DFT results

Within PBEsol on HSE06 geometries, the complex formed by interstitial carbon and vanadium at the silicon position in 4H-SiC [P6₃mc, No. 186] (4H polytype, charge +1, spin 1, on the quasi-cubic site of Si, about C3v symmetry, nucleus: Si with 4 C at 1.85 to 1.96 Å and 1 V at 2.58 Å, 2.58 Å from the atom with the most spin, mean of 3 alike) (remark: the ground state is unsure; the isotropic part lacks core polarization) is found to have an isotropic ²⁹Si hyperfine coupling a of -11.2 MHz and an axial ²⁹Si hyperfine coupling b (A∥ = a + 2b) of -1.63 MHz.
The complex formed by sulfur at a substitutional site and bismuth at a substitutional site (S(Si)–Bi(Si)) in diamond cubic Si [Fd3̄m, No. 227] (charge 0, spin 1/2, about Cs symmetry, nucleus: Si with 4 Si at 2.34 to 2.36 Å, 5.82 Å from the atom with the most spin, mean of 2 alike) was studied in DD-PBE0 on HSE06 geometries (remark: probably depends on the cell's size; the isotropic part lacks core polarization), where its isotropic ²⁹Si hyperfine coupling a equals -18.8 MHz and its axial ²⁹Si hyperfine coupling b (A∥ = a + 2b) equals -0.45 MHz.